Computed values

## Ru(acac) adsorbed on Ru(10-11), acac: acetylacetonate
rev-vdW-DF2 results
remark: close to its periodic image, so may depend on the cell's size
nearest-neighbor distance from adsorbate Ru to surface Ru: 2.46 angstrom
d_min(C–Ru), adsorbate C to surface Ru: 2.20 angstrom
d_min(O–Ru), adsorbate O to surface Ru: 2.10 angstrom
longest C–C bond in the adsorbed species: 1.51 angstrom
internal Ru-O bond length of the adsorbate: 2.02 angstrom
r_max(C–O), adsorbate-internal bonds: 1.40 angstrom